Calculated properties

When a surface Hf atom (bonded to 6 O, and to O of the adsorbate; 2.0 Å below the adsorbate-free surface's top heavy atom) beside the adsorbed product of the step O-HfI3* + H2O → O-HfI2(OH)* + HI (earlier: HfI4 binds at O-H and loses I as HI) on (1̄11)-oriented monoclinic HfO₂ after surface hydroxylation (2.3 × 10¹⁴ terminal and 2.3 × 10¹⁴ bridging OH groups/cm²) (areal coverage of 0.76 per square nanometer) is calculated with PBEsol ΔSCF on r2SCAN+rVV10 geometries (remark: its lab check passed, but had no case like this; the product may have lower forms; less sure for a transition metal in a compound), the ΔBE(Hf 4f7/2) vs. the substrate peak is 0.07 eV.